When an In atom (bonded to 5 O; 2.75 Å from the defect) at interstitial H (charge -1; as H on metal; nearest metals In at 1.8 Å, Zn at 2.0 Å, In at 2.2 Å, In at 2.7 Å and Zn at 2.8 Å) in a-InGaZnO4 is calculated with HSE06 on r²SCAN geometries (remark: such values missed their lab check, which had only other elements; a learned potential made the glass; usually not the lowest form at this charge), the nuclear quadrupole interaction constant C_Q(¹¹⁵In) is 295 MHz.